Computed values

r2SCAN+D3(BJ) run on VHfTaS₆ (space group R3̄, #148), R-3 order with 0% unlike pairs finished: energy of formation = -1.4 eV/atom
r²SCAN run on bcc W, -2.25% uniaxial strain along [111], other dimensions held finished: density of states within about 0.2 eV of the Fermi level = 0.389 states/eV per atom, mean Fermi velocity = 8.610 10⁵ m/s, uniaxial stress, positive in tension = -13.85 GPa